formula, symmetry, functional, remark, result
monoclinic AgHgPO4, Pc, r2SCAN, doubtful: two programs disagree under PBEsol, computed E_gap 1.47 eV
orthorhombic Hf2N2Se, Immm, r2SCAN, -, directionally averaged hole effective mass (harmonic mean) 0.391 mₑ
Mg4CdSe5, R3m, PET-MAD-S 1.6 (machine-learned potential), -, VRH shear modulus G 17.32 GPa; isotropic Young's modulus in the Voigt–Reuss–Hill (VRH) scheme 46.34 GPa; elastic stiffness coefficient c11 75.88 GPa; elastic stiffness coefficient c12 36.15 GPa; elastic stiffness coefficient c13 31.18 GPa; elastic stiffness coefficient c33 80.69 GPa
orthorhombic NiCuZnAl, Cmm2, AM05, -, D(E) averaged from about 0.4 eV below to about 0.4 eV above EF 0.359 states/eV per atom